Nb4CN3 (Pmm2), +3.38% shear strain between [100] and [001] by TPSS => computed energy band gap 0.0 eV